Task: estimate the RPBE//r2SCAN+rVV10 result for the reaction SnCl2(g) → SnCl2* (addition to dangling bonds; the Sn atom bridges the two sites) at neighbouring atoms of two dimers in one row (bare Ge and bare Ge) on clean Si(001)-2×1 (2.36 nm² cell) (remark: r2SCAN+rVV10 missed its lab check on barriers; a lower path may exist; other bonds change too; the saddle covers only part of the step; the saddle may be that of another motion).
Answer: activation barrier (from the adsorbed state) 0.10 eV and transition-state energy (relative to the separated reactants) -1.21 eV

Q: What does PBEsol ΔSCF on r2SCAN+rVV10 geometries give for a surface Hf atom (bonded to 7 O; 1.9 Å below the adsorbate-free surface's top heavy atom) beside reacted ClF3 (split into ClF2 (on Hf) and F (on Hf)) on HfO2(-111) (monoclinic, hydroxylated, 2.3 terminal OH nm⁻² + 2.3 bridging OH nm⁻²) (adsorbate coverage of 0.76 per nm²) (remark: its lab check passed, but had no case like this; its calibration, in a metal, may not carry over; other products may be lower; less sure for a transition metal in a compound)?
A: The core-level Hf 4f7/2 binding energy (from the vacuum level of the adsorbate-free surface, calibrated to one measured line) is 21.12 eV.

Q: What does r2SCAN+rVV10 give for polar orthorhombic (Pca21) HfO2 with Zr on 75% of the cation sites (stress-free, one quasi-random Zr24Hf8O64 cell)?
A: The density is 7.148 g/cm³ and the effective polar phonon frequency is 309 cm-1.

Q: What does transition-state theory on PBEsol give for a lone gold adatom on monolayer WSe2 (remark: the same calculation in r2SCAN+rVV10 missed its lab check on barriers; the prefactor is assumed, and may be tenfold off)?
A: The rate per path of hopping in the easiest direction (25 °C) is 1.2e+11 s⁻¹ and the rate per path of hopping in the easiest direction (100 °C) is 3.3e+11 s⁻¹.

Task: estimate the r2SCAN-D4//ωB97X-D3(BJ) result for the gas-phase dissociative electron attachment e⁻ + SeH(iPr) → Se(iPr) + H⁻ (remark: not checked against measurements).
Answer: thermochemical threshold energy at 0 K 2.49 eV

Q: What does DFT (r2SCAN) give for Si-terminated C49 HfSi2(010) with a flat, clean surface ((Hf) subsurface layer 2.10 Å below the top layer as cut, p(1×1) cell)?
A: The relaxation of the top interlayer spacing (negative if it contracts) is 5.2 %.

Q: What does rev-vdW-DF2 give for outward diffusion of H at the Ru(0001) surface (the most weakly bound atom of an adsorbed layer of 10.5 H atoms/nm² (6 per cell), with the others left on the surface, from its most stable site up to 2.15 Å deep to that on the surface) (remark: not checked against measurements; the saddle leads to a state with another adatom moved)?
A: The overall barrier (without zero-point energy) is 0.06 eV.

Task: estimate the r2SCAN-D4//ωB97X-D3(BJ) result for the gas-phase dissociative ionization e⁻ + Si(NMe2)2(NEtMe) → Si(NMe2)2⁺ + NEtMe + 2 e⁻ (remark: not checked against measurements).
Answer: thermochemical threshold energy at 0 K 9.23 eV

Q: What does hybrid DFT (HSE06) give for a single oxygen vacancy near the interface between (100)-oriented orthorhombic Hf0.5Zr0.5O2 and the amorphous SiO2 beneath it (site 1.8 Å inside orthorhombic Hf0.5Zr0.5O2, counted from interface 2, coordinated to 1 Hf and 2 Zr) (remark: one site in one model)?
A: The net spin moment (charge state -2) is 0.00 μB and the shortest distance across the vacancy, Hf-Zr (charge state -2) is 3.11 Å.

Task: estimate the transition-state theory on PBEsol result for one adsorbed Rh atom at an A-type step (square microfacet) of Rh(111) with an alternating Rh–Si step edge (remark: the same calculation in r2SCAN+rVV10 missed its lab check on barriers; the adatom is metastable, as it's lower once it enters or rearranges the surface; the added element's arrangement is assumed).
Answer: rate per path of hopping on the terrace (25 °C) 3.6e+09 s⁻¹, rate per path of hopping on the terrace (100 °C) 1.3e+10 s⁻¹ and rate per path of hopping on the terrace (250 °C) 5.6e+10 s⁻¹

Task: estimate the CCSD(T)//ωB97X-D3(BJ) result for the gas-phase dissociation Te(iPr)F → Te(iPr) + F (remark: not checked against measurements; a structure keeps a stray imaginary mode).
Answer: bond dissociation energy at 0 K 3.61 eV

Q: What does r2SCAN+rVV10 give for polar orthorhombic (Pca21) HfO2 with Ta on 6.25% of the cation sites and N on 3.12% of the anion sites (zero external stress, single Hf30Ta2O62N2 SQS cell, lowest-lying free (unconstrained) switching path found, 32-f.u. cell) (remark: not checked against measurements)?
A: The switching barrier is 62.0 meV per formula unit.

Q: What does LAK on r2SCAN geometries give for a Ga atom (bonded to 4 O; 2.66 Å from the defect) at an O vacancy holding one H (charge +1; as H on metal; the missing O was bonded to 1 In, 1 Ga and 1 Zn; nearest metals Zn at 1.9 Å, In at 2.1 Å, Ga at 2.7 Å, Zn at 3.4 Å and Zn at 3.4 Å) in amorphous InGaZnO4 of low density (5.53 g/cm³) (remark: such values missed their lab check; a learned potential made the glass; includes a lasting rearrangement of the glass)?
A: The quadrupole coupling C_Q of ⁷¹Ga is 19.2 MHz.

Task: estimate the CCSD(T)//ωB97X-D3(BJ) result for the vapor-phase elimination of atomic F from SbFBr2 to give SbBr2 (remark: not checked against measurements).
Answer: bond dissociation energy at 0 K 4.59 eV

Q: What does DFT (PBEsol) give for Al2O3 (R-3c) (corundum-type, under pure shear stress along [1-100] on (0001))?
A: The true shear stress (at 1.4% shear strain) is 1.95 GPa, the true shear stress (at 3.5% shear strain) is 4.79 GPa, the true shear stress (at 7% shear strain) is 9.24 GPa, the true shear stress (at 10.5% shear strain) is 13.1 GPa, the true shear stress (at 14% shear strain) is 15.9 GPa and the true shear stress (at 17.5% shear strain) is 17.2 GPa.

Task: estimate the HSE06-D3//r2SCAN+rVV10 result for tetramethylethylenediamine adsorbed on α-cristobalite SiO2(101) with 4.9 single silanols per nm² (intact molecule, surface coverage 0.61 nm^-2) (remark: the same calculation in r2SCAN+rVV10 missed its lab check).
Answer: adsorption energy (negative if bound) -1.42 eV